Simulation summary

PET-MAD-S 1.6 (machine-learned potential) predicts that As2 Ga3 In1 N2 in Pm (+1.5% biaxial strain in the (001) plane) has an E(ε) − E(0) of 4.703 meV/atom and a mean in-plane stress σ$_{∥}$ (positive = tensile) of 2.771 GPa.
LDA predicts that GeSc2SeTe3 in Imm2 (-1.5% uniaxial strain along [010]) has an E(ε) − E(0) of 3.276 meV/atom and a uniaxial stress σ (positive in tension) of -2.580 GPa.
PBEsol predicts that scandium aluminate in R3c (-1.5% biaxial strain in the (0001) plane) has an E(ε) − E(0) of 7.077 meV/atom and a mean in-plane stress σ$_{∥}$ (positive = tensile) of -7.551 GPa.
PET-MAD-S 1.6+D3(BJ) (machine-learned potential) gives Lu1 Ni3 Sb3 Y2 in P3m1 (+2% uniaxial strain along [11-20]) an E(ε) − E(0) of 3.450 meV/atom and a uniaxial stress σ (positive in tension) of 2.753 GPa.
PBE gives Ce1 Ge1 Ni2 Si1 in I4mm (+2.25% shear strain between [001] and [110]) an E(ε) − E(0) of 1.326 meV/atom and a σ$_{shear}$ of 1.242 GPa.
GFN1-xTB (tight binding) gives willemite-II silicon nitride in I-43d (-1.5% biaxial strain in the (111) plane) an E(ε) − E(0) of 6.448 meV/atom and a mean in-plane stress σ$_{∥}$ (positive = tensile) of -6.708 GPa.
MACE-MPA-0 (machine-learned potential) gives Cr1 O2 Pd1 in C2/m (-2.25% biaxial strain in the (010) plane, other dimensions held) an E(ε) − E(0) of 15.39 meV/atom and a mean in-plane stress σ$_{∥}$ (positive = tensile) of -9.807 GPa.
PET-OMAD-S+D3(BJ) (machine-learned potential) gives Mo2 Si6 W1 in C222 (-0.8% uniaxial strain along [001]) an E(ε) − E(0) of 0.851 meV/atom and a uniaxial stress σ (positive in tension) of -2.709 GPa.
PBEsol gives ferroelectric LiTaO3 in R3c (-2.4% biaxial strain in the (11-20) plane) an E(ε) − E(0) of 12.11 meV/atom and a mean in-plane stress σ$_{∥}$ (positive = tensile) of -7.793 GPa.
SevenNet-0 (machine-learned potential) predicts that B2 N1 P1 in R3m (+2% biaxial strain in the (0001) plane) has an E(ε) − E(0) of 13.16 meV/atom and a mean in-plane stress σ$_{∥}$ (positive = tensile) of 11.38 GPa.
MACE-MPA-0 (machine-learned potential) predicts that InGaTe2 in I222 (-2% biaxial strain in the (010) plane) has an E(ε) − E(0) of 3.744 meV/atom and a mean in-plane stress σ$_{∥}$ (positive = tensile) of -0.987 GPa.
PBE gives Hf3 O8 Zr1 in I-42m (+2% biaxial strain in the (001) plane, other dimensions held) an E(ε) − E(0) of 15.23 meV/atom and a mean in-plane stress σ$_{∥}$ (positive = tensile) of 10.75 GPa.
MACE-MPA-0 (machine-learned potential) gives Sr2RuNbO6 in I4/m (+1.5% biaxial strain in the (001) plane) an E(ε) − E(0) of 3.929 meV/atom and a mean in-plane stress σ$_{∥}$ (positive = tensile) of 3.148 GPa.
MACE-MPA-0 (machine-learned potential) predicts that Ge6 Si3 Sn1 in Cm (+2.4% uniaxial strain along [100], other dimensions held) has an E(ε) − E(0) of 5.265 meV/atom and a uniaxial stress σ (positive in tension) of 2.911 GPa.
MACE-MPA-0 (machine-learned potential) predicts that Au1 Cs6 Cu1 O2 in P-6m2 (-1% biaxial strain in the (0001) plane) has an E(ε) − E(0) of 0.682 meV/atom and a mean in-plane stress σ$_{∥}$ (positive = tensile) of -0.285 GPa.
LDA gives Si3 Sn1 in Fmm2 (+5.4% shear strain between [100] and [001]) an E(ε) − E(0) of 9.146 meV/atom and a σ$_{shear}$ of 2.262 GPa.
PET-OMat-S (machine-learned potential) gives hcp Cu in P63/mmc (+2.4% biaxial strain in the (11-20) plane) an E(ε) − E(0) of 9.231 meV/atom and a mean in-plane stress σ$_{∥}$ (positive = tensile) of 5.231 GPa.
MACE-MPA-0 (machine-learned potential) gives Ge4 Ni7 Pd1 Si4 in Pm (+2.25% biaxial strain in the (001) plane) an E(ε) − E(0) of 6.398 meV/atom and a mean in-plane stress σ$_{∥}$ (positive = tensile) of 3.375 GPa.
PET-MAD-S 1.6 (machine-learned potential) gives Al6P2As3Sb in Cm (+0.8% uniaxial strain along [001]) an E(ε) − E(0) of 0.639 meV/atom and a uniaxial stress σ (positive in tension) of 1.096 GPa.
SevenNet-l3i5 (machine-learned potential) predicts that K2 O7 Zn6 in P4$_{2}$/mnm (+0.75% biaxial strain in the (100) plane) has an E(ε) − E(0) of -1.061 meV/atom and a mean in-plane stress σ$_{∥}$ (positive = tensile) of 0.687 GPa.
PBEsol gives orthorhombic perovskite barium metaplumbate (+1% uniaxial strain along [100], other dimensions held) an E(ε) − E(0) of 0.718 meV/atom and a uniaxial stress σ (positive in tension) of 1.865 GPa.
SevenNet-0 (machine-learned potential) predicts that alumina in R-3 (-4.5% biaxial strain in the (0001) plane) has an E(ε) − E(0) of 66.68 meV/atom and a mean in-plane stress σ$_{∥}$ (positive = tensile) of -27.64 GPa.
SevenNet-l3i5 (machine-learned potential) predicts that chalcopyrite zinc germanium arsenide in I-42d (+1.5% biaxial strain in the (001) plane) has an E(ε) − E(0) of 2.388 meV/atom and a mean in-plane stress σ$_{∥}$ (positive = tensile) of 1.070 GPa.
MACE-MPA-0 (machine-learned potential) predicts that C4 Mo1 Ta2 V1 in C2/m (+2% biaxial strain in the (001) plane, other dimensions held) has an E(ε) − E(0) of 20.38 meV/atom and a mean in-plane stress σ$_{∥}$ (positive = tensile) of 14.71 GPa.
SevenNet-l3i5 (machine-learned potential) gives μ-Nb$_{6}$Fe$_{7}$ (+2% biaxial strain in the (0001) plane, other dimensions held) an E(ε) − E(0) of 14.13 meV/atom and a mean in-plane stress σ$_{∥}$ (positive = tensile) of 7.630 GPa.
PET-MAD-S 1.6 (machine-learned potential) gives Mo1 S8 Sn1 Ti2 in C2/m (+1.8% shear strain between [010] and [100]) an E(ε) − E(0) of 0.755 meV/atom and a σ$_{shear}$ of 0.641 GPa.
PET-MAD-S 1.6 (machine-learned potential) gives Pb2 Se2 Sn1 Te1 in I4mm (-2.25% uniaxial strain along [100]) an E(ε) − E(0) of 1.973 meV/atom and a uniaxial stress σ (positive in tension) of -0.894 GPa.
PET-OMat-S (machine-learned potential) predicts that kyawthuite (bismuth antimonate) (-1% biaxial strain in the (001) plane) has an E(ε) − E(0) of 1.923 meV/atom and a mean in-plane stress σ$_{∥}$ (positive = tensile) of -2.271 GPa.
PBEsol predicts that Zn2SeTe in P-4m2 (+0.5% biaxial strain in the (100) plane) has an E(ε) − E(0) of 0.209 meV/atom and a mean in-plane stress σ$_{∥}$ (positive = tensile) of 0.534 GPa.
PBEsol predicts that a free-standing 2D crystal of Se6 Sn1 Ti1 Zr1 (+1.2% biaxial strain in its plane) has an E(ε) − E(0) of 2.704 meV/atom and an avg. in-plane σ$_{2D}$ (tension > 0) of 0.885 N/m.
PBEsol gives Ge3 N8 Si3 in R-3m (+2.4% uniaxial strain along [0001]) an E(ε) − E(0) of 9.584 meV/atom and a uniaxial stress σ (positive in tension) of 14.18 GPa.
PET-OMAD-S+D3(BJ) (machine-learned potential) gives a free-standing 2D crystal of Bi1 Cl4 Li1 (-0.75% biaxial strain in its plane) an E(ε) − E(0) of 0.407 meV/atom and an avg. in-plane σ$_{2D}$ (tension > 0) of -0.213 N/m.